DFT results

We ran r²SCAN+rVV10 on the band of the Hf-O stretch of OH bonded to Hf (mixed with the motion of the slab's own bonds; the highest in wavenumber of 3 such; one mode per cell) at the reacting site before the step Hf-O-H* + InMe3 → Hf-O-InMe2* + CH4 (earlier: HfCl4 binds at O-H and loses Cl as HCl, then H2O replaces the grafted group's Cl with OH, releasing HCl (three times)) on α-cristobalite SiO2(101) with 4.9 single silanols per nm² (1.6 nm² cell) and found that its mean bond length ⟨r⟩ of the stretching bonds is 1.916 Å and its k∥ (Cartesian, interatomic, along the bond) is 25.1 eV/Å².